{"formula": "HF-induced Ge-H cleavage in GeH(GeH3)2-H (Ge cluster model, aqueous)", "case": "1 M etchant, +3 explicit H2O, direct reaction, no adduct formed", "xc": "DLPNO-CCSD(T)/CBS//B3LYP-D4 plus ωB97M-V/SMD solvation", "remark": "this method missed its lab check; the change with temperature is unreliable; ωB97M-V's barriers for Ge and SiGe are far above those from measured etch rates", "log₁₀(k_TST/s⁻¹) per bond (80 °C, [etchant] = 1 M)": -13.4}
{"formula": "aqueous oxidation of the Si-Si bond of SiH2-Si on an edge of a ten-atom cage cut from silicon and capped with H, as on a (100) face (a cluster model of silicon) by peracetic acid", "case": "etchant conc. 1 M, single-step oxidation, 3 added explicit H₂O", "xc": "LC-ωPBE-D3(BJ)/SMD//B3LYP-D4", "remark": "this method missed its lab check; the change with temperature is unreliable", "log₁₀(k_TST/s⁻¹) per bond (80 °C, [etchant] = 1 M)": -9.6}
{"formula": "the aqueous cleavage of the Si-H bond of Si(OH)2F-H by water", "case": "3 further explicit waters, in pure water, associative path", "xc": "DLPNO-CCSD(T)/CBS//B3LYP-D4 plus ωB97M-V/SMD solvation", "remark": "this method missed its lab check; the change with temperature is unreliable", "log10 of the pseudo-first-order Eyring rate constant per bond in s⁻¹ at 80 °C in pure water": -2.4, "log10 of the pseudo-first-order Eyring rate constant per bond in s⁻¹ at 160 °C in pure water": -1.1}
{"formula": "cleavage of the Si–Ge bond by NH3 in water for the SiH2(GeH3)-GeH3 cluster model of SiGe", "case": "1 M etchant, +3 explicit H2O, direct reaction, no adduct formed", "xc": "ωB97M-V/C-PCM//B3LYP-D4", "remark": "this method missed its lab check; the change with temperature is unreliable; ωB97M-V's barriers for Ge and SiGe are far above those from measured etch rates", "log₁₀(k_TST/s⁻¹) per bond (80 °C, [etchant] = 1 M)": -7.9}
{"formula": "neutral hydrolysis of the Si-O bond in the silicon oxynitride cluster model Si(NH2)3-OSiH3 in water", "case": "extra explicit H2O: 3, medium: pure water, mechanism: associative", "xc": "LC-ωPBE-D3(BJ)/SMD//B3LYP-D4", "remark": "this method missed its lab check; the change with temperature is unreliable; probably overstates the barrier, as another protonated group would leave first", "log10 of the pseudo-first-order Eyring rate constant per bond in s⁻¹ at 80 °C in pure water": 0.8, "log10 of the pseudo-first-order Eyring rate constant per bond in s⁻¹ at 160 °C in pure water": 2.3}
{"formula": "aqueous Ge–H oxidation of Ge, modeled by the cluster GeH(GeH3)(OH)-H, with HO2⁻ as the oxidizing agent", "case": "1 M etchant, +3 explicit H2O, multi-step oxidation", "xc": "ωB97M-V/C-PCM//B3LYP-D4", "remark": "this method missed its lab check; the change with temperature is unreliable; probably too high, as this functional overestimates saddles with a long O-O bond; ωB97M-V's barriers for Ge and SiGe are far above those from measured etch rates", "log₁₀(k_TST/s⁻¹) per bond (80 °C, [etchant] = 1 M)": -4.6}
{"formula": "aqueous cleavage of the Si-C bond of Si(OH)3-CH2OH (a cluster model of a low-k film, as made or after a plasma) by acid hydrolysis with H3O⁺", "case": "extra explicit H2O: 3, etchant: 1 mol/L, mechanism: dissociative", "xc": "LC-ωPBE-D3(BJ)/SMD//B3LYP-D4", "remark": "this method missed its lab check; the change with temperature is unreliable; probably too high, as the hydronium must stay beside the bond", "log₁₀(k_TST/s⁻¹) per bond (80 °C, [etchant] = 1 M)": -16.9, "log₁₀(k_TST/s⁻¹) per bond (160 °C, [etchant] = 1 M)": -13.3}
{"formula": "Si–N bond cleavage by aqueous OH⁻ in the silicon nitride cluster model Si(NH2)2(OH)-NHSiH3", "case": "1 further explicit water, etchant at 1 mol/L, associative path", "xc": "ωB97M-V/C-PCM//B3LYP-D4", "remark": "this method missed its lab check; the change with temperature is unreliable; with so few waters the separated reactants lie too high, so the etchant seems too reactive; ωB97M-V's Si-N barriers are far below those from measured etch rates", "log₁₀(k_TST/s⁻¹) per bond (80 °C, [etchant] = 1 M)": 5.2}
{"formula": "OH⁻-mediated In–N bond scission in the InN model cluster InCl2(H2O)-NH2 in water", "case": "3 additional explicit water molecules, 1 M etchant, hydrolysis", "xc": "LC-ωPBE-D3(BJ)/SMD//B3LYP-D4", "remark": "this method missed its lab check; the change with temperature is unreliable; the metal has fewer neighbors than in many solids, so may react far more easily than its film; the metal may hold too few waters; ωB97M-V's barriers on metals are below measured ones", "log₁₀(k_TST/s⁻¹) per bond (80 °C, [etchant] = 1 M)": 6.6}
{"formula": "OH⁻-mediated Si–O bond scission in the SiO2 model cluster Si(OH)3-OSi(OH)3 in water", "case": "1 M etchant, 4 more waters treated explicitly, associative channel", "xc": "PBE0-D3(BJ)/SMD//B3LYP-D4", "remark": "this method missed its lab check; the change with temperature is unreliable", "log₁₀(k_TST/s⁻¹) per bond (80 °C, [etchant] = 1 M)": 2.7}
{"formula": "aqueous cleavage of the Si-H bond of SiH(SiH3)2-H (a cluster model of silicon) by HF2⁻ with NH4⁺", "case": "associative route in 1 M pre-associated etchant with 3 extra explicit solvent waters", "xc": "LC-ωPBE-D3(BJ)/SMD//B3LYP-D4", "remark": "this method missed its lab check; the change with temperature is unreliable", "per-bond log10 TST rate (rate in s⁻¹) for 1 M preassociated etchant at T = 80 °C": -1.5}
{"formula": "aqueous reaction HfF3-OSi(OH)3 + F⁻ (Hf–O cleavage, Hf silicate cluster model)", "case": "pathway with the entering group first bound to the metal, at 1 M etchant with 3 more explicit waters", "xc": "r2SCAN-D4/SMD//B3LYP-D4", "remark": "this method missed its lab check; the change with temperature is unreliable; rough, as its top isn't a saddle; the metal has fewer neighbors than in many solids, so may react far more easily than its film; the metal may hold too few waters; ωB97M-V's barriers on metals are below measured ones; forms with a further bridge, which can be much lower, were left out", "log₁₀(k_TST/s⁻¹) per bond (80 °C, [etchant] = 1 M)": 5.0}
{"formula": "oxidative attack of CH3C(O)OOH on the Si–H bond of the SiGe model cluster Si(GeH3)(SiH3)(OH)-H in aqueous solution", "case": "1 M etchant, +3 explicit H2O, multi-step oxidation", "xc": "r2SCAN-D4/SMD//B3LYP-D4", "remark": "this method missed its lab check; the change with temperature is unreliable", "log₁₀(k_TST/s⁻¹) per bond (80 °C, [etchant] = 1 M)": 2.1}
{"formula": "OH⁻-mediated Si–O bond scission in the SiO2 model cluster Si(OH)3-OSiH3 in water", "case": "1 M etchant, 2 more waters treated explicitly, associative channel", "xc": "ωB97M-V/C-PCM//B3LYP-D4", "remark": "this method missed its lab check; the change with temperature is unreliable", "log₁₀(k_TST/s⁻¹) per bond (80 °C, [etchant] = 1 M)": 6.1}
{"formula": "cleavage of the Al–N bond by H3PO4 in water for the Al(OH)2(H2O)-NHAl(OH)2(H2O) cluster model of AlN", "case": "pathway with the entering group first bound to the metal, at 1 M etchant with 3 more explicit waters", "xc": "r2SCAN-D4/SMD//B3LYP-D4", "remark": "this method missed its lab check; the change with temperature is unreliable; the metal has fewer neighbors than in many solids, so may react far more easily than its film; the metal may hold too few waters; ωB97M-V's barriers on metals are below measured ones; forms with a further bridge, which can be much lower, were left out", "log₁₀(k_TST/s⁻¹) per bond (80 °C, [etchant] = 1 M)": 5.5, "log₁₀(k_TST/s⁻¹) per bond (160 °C, [etchant] = 1 M)": 7.1}
{"formula": "HF2⁻-induced rupture of the Ge–Ge bond in the model germanium cluster Ge(GeH3)(OH)2-GeH3 in water with NH4⁺ present", "case": "microsolvated by 3 additional H2O, c(preassociated etchant) = 1 mol/L, direct path without an adduct", "xc": "ωB97M-V/C-PCM//B3LYP-D4", "remark": "this method missed its lab check; the change with temperature is unreliable; ωB97M-V's barriers for Ge and SiGe are far above those from measured etch rates", "per-bond log10 TST rate (rate in s⁻¹) for 1 M preassociated etchant at T = 80 °C": -7.8}
{"formula": "HF2⁻ attack in aqueous solution that breaks the Si–Si bond of SiHF-Si on a (100)-type edge of a ten-atom silicon cage passivated with hydrogen", "case": "1 M etchant, 3 more waters treated explicitly, associative channel", "xc": "r2SCAN-D4/SMD//B3LYP-D4", "remark": "this method missed its lab check; the change with temperature is unreliable; B3LYP-D4 and ωB97M-V disagree, so the saddle may be misplaced", "log₁₀(k_TST/s⁻¹) per bond (80 °C, [etchant] = 1 M)": 2.3}
{"formula": "reaction of aqueous NH3 with SiH(SiH3)2-H (a cluster model of silicon) that breaks the Si-H bond", "case": "1 M etchant, +3 explicit H2O, direct reaction, no adduct formed", "xc": "LC-ωPBE-D3(BJ)/SMD//B3LYP-D4", "remark": "this method missed its lab check; the change with temperature is unreliable; rough, as its top isn't a saddle", "log₁₀(k_TST/s⁻¹) per bond (80 °C, [etchant] = 1 M)": -12.9}
{"formula": "aqueous cleavage of the Si-O bond of Si(CH3)3-OSi(OH)3 (a cluster model of a silylated oxide or low-k film) by HO2⁻ (keeping its O-O bond)", "case": "1 M etchant, 3 more waters treated explicitly, associative channel", "xc": "PBE0-D3(BJ)/SMD//B3LYP-D4", "remark": "this method missed its lab check; the change with temperature is unreliable", "log₁₀(k_TST/s⁻¹) per bond (80 °C, [etchant] = 1 M)": -0.2}
{"formula": "OH⁻-mediated Sc–O bond scission in the Sc2O3 model cluster Sc(OH)F(H2O)-OSc(OH)2(H2O) in water", "case": "3 additional explicit water molecules, 1 M etchant, hydrolysis", "xc": "ωB97M-V/C-PCM//B3LYP-D4", "remark": "this method missed its lab check; the change with temperature is unreliable; the metal has fewer neighbors than in many solids, so may react far more easily than its film; the metal may hold too few waters; ωB97M-V's barriers on metals are below measured ones; forms with a further bridge, which can be much lower, were left out", "log₁₀(k_TST/s⁻¹) per bond (80 °C, [etchant] = 1 M)": 5.5}
{"formula": "cleavage of the Ti–O bond by HF in water for the Ti(OH)3-OTi(OH)3 cluster model of TiO2", "case": "pathway with the entering group first bound to the metal, at 1 M etchant with 3 more explicit waters", "xc": "PBE0-D3(BJ)/SMD//B3LYP-D4", "remark": "this method missed its lab check; the change with temperature is unreliable; the metal has fewer neighbors than in many solids, so may react far more easily than its film; the metal may hold too few waters; ωB97M-V's barriers on metals are below measured ones; forms with a further bridge, which can be much lower, were left out", "log₁₀(k_TST/s⁻¹) per bond (80 °C, [etchant] = 1 M)": 6.3}
{"formula": "aqueous cleavage of the Si-P bond of SiH2(OH)-PH2 (a cluster model of phosphorus-doped silicon) by water", "case": "extra explicit H2O: 3, medium: pure water, mechanism: associative", "xc": "PBE0-D3(BJ)/SMD//B3LYP-D4", "remark": "this method missed its lab check; the change with temperature is unreliable", "log10 of the pseudo-first-order Eyring rate constant per bond in s⁻¹ at 80 °C in pure water": -1.5, "log10 of the pseudo-first-order Eyring rate constant per bond in s⁻¹ at 160 °C in pure water": -0.2}
{"formula": "the aqueous cleavage of the Ga-N bond of [Ga(OH)3-NH2]⁻ (a cluster model of GaN in an alkali) by HF with H3O⁺", "case": "3 further explicit waters, etchant at 1 mol/L, its parts already together, a path on which the metal first binds the new group", "xc": "LC-ωPBE-D3(BJ)/SMD//B3LYP-D4", "remark": "this method missed its lab check; the change with temperature is unreliable; the metal has fewer neighbors than in many solids, so may react far more easily than its film; the metal may hold too few waters; ωB97M-V's barriers on metals are below measured ones", "per-bond log10 TST rate (rate in s⁻¹) for 1 M preassociated etchant at T = 80 °C": 7.2}
{"formula": "reaction of In(OH)F(H2O)–OIn(OH)2(H2O) (model compound for In2O3) with HF and the H3O⁺ ion that cleaves the In–O linkage in water", "case": "with 3 extra waters treated explicitly, 1 mol L⁻¹ preassembled etchant, metal first coordinates the incoming group", "xc": "ωB97M-V/C-PCM//B3LYP-D4", "remark": "this method missed its lab check; the change with temperature is unreliable; the metal has fewer neighbors than in many solids, so may react far more easily than its film; the metal may hold too few waters; ωB97M-V's barriers on metals are below measured ones; forms with a further bridge, which can be much lower, were left out", "per-bond log10 TST rate (rate in s⁻¹) for 1 M preassociated etchant at T = 80 °C": 6.3}
{"formula": "Si–Ge bond cleavage in SiH(SiH3)2-GeH3 (a cluster model of SiGe) by F⁻ in aqueous solution", "case": "1 M etchant, 3 more waters treated explicitly, associative channel", "xc": "PBE0-D3(BJ)/SMD//B3LYP-D4", "remark": "this method missed its lab check; the change with temperature is unreliable; ωB97M-V's barriers for Ge and SiGe are far above those from measured etch rates", "log₁₀(k_TST/s⁻¹) per bond (80 °C, [etchant] = 1 M)": -4.3}
{"formula": "Si-Si dimer bond cleavage by aqueous OH⁻ at Si(OH)-Si in the H-terminated nine-atom Si(100) cage cluster model of silicon", "case": "1 M etchant, +3 explicit H2O, direct reaction, no adduct formed", "xc": "LC-ωPBE-D3(BJ)/SMD//B3LYP-D4", "remark": "this method missed its lab check; the change with temperature is unreliable; a lower path may exist", "log₁₀(k_TST/s⁻¹) per bond (80 °C, [etchant] = 1 M)": 2.3}
{"formula": "aqueous-phase Ge–Ge cleavage reaction of Ge(OH)3-GeH3 (a cluster model for Ge) with HF", "case": "1 M etchant, 3 more waters treated explicitly, associative channel", "xc": "PBE0-D3(BJ)/SMD//B3LYP-D4", "remark": "this method missed its lab check; the change with temperature is unreliable; ωB97M-V's barriers for Ge and SiGe are far above those from measured etch rates", "log₁₀(k_TST/s⁻¹) per bond (80 °C, [etchant] = 1 M)": -11.1}
{"formula": "aqueous cleavage of the Hf-O bond of Hf(OH)3-OAl(OH)2(H2O) (a cluster model of doped or mixed HfO2) by HF2⁻", "case": "pathway with the entering group first bound to the metal, at 1 M etchant with 3 more explicit waters", "xc": "r2SCAN-D4/SMD//B3LYP-D4", "remark": "this method missed its lab check; the change with temperature is unreliable; the metal has fewer neighbors than in many solids, so may react far more easily than its film; the metal may hold too few waters; ωB97M-V's barriers on metals are below measured ones; forms with a further bridge, which can be much lower, were left out", "log₁₀(k_TST/s⁻¹) per bond (80 °C, [etchant] = 1 M)": 4.8}
{"formula": "the aqueous oxidation of the Si-Si bond of SiH2-SiH2 in the ring SiH2(SiH2)5 (a cluster model of amorphous silicon) by HO2⁻", "case": "3 further explicit waters, etchant at 1 mol/L, multistep oxidation", "xc": "r2SCAN-D4/SMD//B3LYP-D4", "remark": "this method missed its lab check; the change with temperature is unreliable", "log₁₀(k_TST/s⁻¹) per bond (80 °C, [etchant] = 1 M)": 6.4}
{"formula": "aqueous cleavage of the Ga-O bond of [Ga(OH)3-OSi(OH)3]⁻ (a cluster model of a silicate of Ga) by acid hydrolysis with H3O⁺", "case": "3 additional explicit water molecules, 1 M etchant, hydrolysis", "xc": "ωB97M-V/C-PCM//B3LYP-D4", "remark": "this method missed its lab check; the change with temperature is unreliable; the metal has fewer neighbors than in many solids, so may react far more easily than its film; the metal may hold too few waters; ωB97M-V's barriers on metals are below measured ones; forms with a further bridge, which can be much lower, were left out", "log₁₀(k_TST/s⁻¹) per bond (80 °C, [etchant] = 1 M)": 8.3, "log₁₀(k_TST/s⁻¹) per bond (160 °C, [etchant] = 1 M)": 9.2}
{"formula": "aqueous-phase H3PO4 attack cleaving the Ti–N linkage of the Ti(OH)3-NHTi(OH)3 cluster representing an oxidized titanium nitride surface", "case": "pathway with the entering group first bound to the metal, at 1 M etchant with 3 more explicit waters", "xc": "ωB97M-V/C-PCM//B3LYP-D4", "remark": "this method missed its lab check; the change with temperature is unreliable; the metal has fewer neighbors than in many solids, so may react far more easily than its film; the metal may hold too few waters; ωB97M-V's barriers on metals are below measured ones; forms with a further bridge, which can be much lower, were left out", "log₁₀(k_TST/s⁻¹) per bond (80 °C, [etchant] = 1 M)": 6.4, "log₁₀(k_TST/s⁻¹) per bond (160 °C, [etchant] = 1 M)": 7.8}
{"formula": "cleavage of the Si–N bond of the silicon nitride cluster model Si(NH2)(OH)2-NHSiH3 by HF in aqueous solution", "case": "1 M etchant, 3 more waters treated explicitly, associative channel", "xc": "r2SCAN-D4/SMD//B3LYP-D4", "remark": "this method missed its lab check; the change with temperature is unreliable; probably overstates the barrier, as another protonated group would leave first; ωB97M-V's Si-N barriers are far below those from measured etch rates", "log₁₀(k_TST/s⁻¹) per bond (80 °C, [etchant] = 1 M)": 5.9}